DFT results

Task: estimate the revTPSS result for lithium incorporated on the sodium sublattice in sodium aurate (#11) (1-in-8 replacement).
Answer: computed largest gap near EF 1.244 eV and computed energy gap between occupied and unoccupied states 1.244 eV